DFT results

Q: What does r2SCAN+rVV10 give for Bi2Pd5Te6Br2 (P-3m1, trigonal)?
A: The elastic shear modulus is 13 GPa and the Young's modulus (Y) is 35 GPa.

Task: estimate the r²SCAN result for a neutral O vacancy in Pr2Pd2O7 (Fd-3m) (O-rich).
Answer: formation enthalpy 2.47 eV

Q: What does r²SCAN give for the SrPt2As2(101) surface (I4/mmm, tetragonal)?
A: The work function φ is 4.57 eV.

Q: What does r2SCAN+D4 give for GeSeS (C2/c, monoclinic)?
A: The elastic shear modulus is 9 GPa and the Young's modulus (Y) is 23 GPa.

Task: estimate the r²SCAN result for KNaCuNbOTe3 (P21/c).
Answer: E_form -1.08 eV per atom

Task: estimate the r2SCAN+U result for CrTi23O48 (Cm) (remark: the magnetic order is undecided).
Answer: highest magnetic moment on any atom 1.69 μ_B, saturation magnetization 0.03 T and energy of the lowest non-ferromagnetic order relative to the ferromagnetic state 0.0 meV per magnetic atom

Q: What does r²SCAN give for a neutral O vacancy in La7Sc8ThO24 (Pm, monoclinic)?
A: The change in total supercell magnetisation on introducing a vacancy is 0.72 μ_B.

Task: estimate the BEEF-vdW result for CaTbTl2 (P4/mmm, tetragonal).
Answer: average volume per atom 29.2 Å³/atom

Q: What does r²SCAN give for Ni2SbTe2 (P63/mmc, hexagonal)?
A: The mass density is 7.56 g/cc, the E_hull (compound itself excluded from the hull) is -36 meV atom⁻¹, the cohesive energy is 3.55 eV per atom and the total density of states (TDOS) at E_F is 0.44 per eV per atom.

Task: estimate the r²SCAN result for the Ce2Y2UO10(01-15) surface (R-3m, rhombohedral).
Answer: E_vac − E_VBM 6.47 eV

Task: estimate the r²SCAN result for LuHf2B6 (R-3m, rhombohedral).
Answer: calculated band gap 0.00 eV

Q: What does r2SCAN+rVV10 give for Na2Zn7Sn2As8 (Pmmn, orthorhombic)?
A: The net magnetic moment μ is 0.00 μ_B/atom.

Q: What does r²SCAN give for Cu2Al2Te3Se (C2, monoclinic)?
A: The r2SCAN electronic dielectric constant is 8.12.

Task: estimate the r2SCANh result for Mg3NiO4 (Cm).
Answer: E_form -2.40 eV per atom

Q: What does r2SCAN+rVV10 give for PbBi25MnThSe18S3 (P1)?
A: The E_hull (compound itself excluded from the hull) is 50 meV atom⁻¹ and the total density of states (TDOS) at E_F is 0.14 per eV per atom.

Q: What does r2SCAN+rVV10 give for SrPbS2 (R-3m, rhombohedral)?
A: The net magnetic moment μ is 0.00 μ_B/atom.

Task: estimate the r2SCAN+rVV10 result for PbTiGeO6 (P21/c, monoclinic).
Answer: bulk modulus K 196 GPa

Q: What does r²SCAN give for LiTaO2 (P63/mmc, hexagonal)?
A: The mass density is 9.42 g/cc, the E_hull (compound itself excluded from the hull) is 56 meV atom⁻¹ and the cohesive energy is 6.33 eV per atom.

Q: What does r²SCAN give for Ti19Ge2S36 (P-3m1)?
A: The bulk modulus K is 39 GPa.

Q: What does r²SCAN give for the ScZrBi2(10-14) surface (R-3m, rhombohedral)?
A: The r2SCAN-calculated energy of nondissociative adsorption of NH3 is -1.07 eV.

Task: estimate the r2SCAN+rVV10 result for CsRbNi9In11 (R3m, rhombohedral).
Answer: average volume per atom 22.6 Å³/atom

Q: What does r2SCAN+rVV10 give for CsCuTeS7 (C2, monoclinic)?
A: The average volume per atom is 28.1 Å³/atom.

Task: estimate the r²SCAN result for K3SbO (P1, triclinic).
Answer: E_form -1.05 eV per atom

Task: estimate the GGA-PBEsol result for NbNi8 (I4/mmm, tetragonal) (remark: the magnetic order is undecided).
Answer: net magnetic moment μ 0.10 μ_B/atom